Simulation summary

1. Ga-doped SiGe (F-43m, 7.3×10²⁰ cm⁻³, 3.12% of Si sites substituted), ordered alloy, periodic array of neutral dopants, at the undoped r2SCAN lattice, no spin-orbit coupling: LAK on r2SCAN geometries (remark: the same calculation in HSE06 missed its lab check) optical effective mass (undoped host with as many holes in rigid bands) 0.334 m_e, unscreened plasma energy (undoped host with as many holes in rigid bands) 1.74 eV